First-principles data

quartz (SiO2) (P3_221), oxygen self-interstitial, charge state 0 | r2SCAN | Bader charge of one O atom 0.0 Å from the defect center: -0.80 e | Bader charge of one O atom 1.5 Å from the defect center: -0.85 e | Bader charge of one Si atom 1.7 Å from the defect center: 3.22 e | Bader charge of one O atom 2.5 Å from the defect center: -1.60 e | Bader charge of one Si atom 2.5 Å from the defect center: 3.21 e | average Bader charge of 2 O atoms 2.7 Å from the defect center: -1.61 e